Calculated properties

Formula; Space group; Theory; Density of states within about 0.2 eV of the Fermi level [states/eV per atom]; Largest spin moment on one atom [μB]; Largest orbital moment on one atom, in size [μB]
WRe2S5Te; P3m1; r²SCAN+D3(BJ)+SOC; 0.408; 0.616; 0.209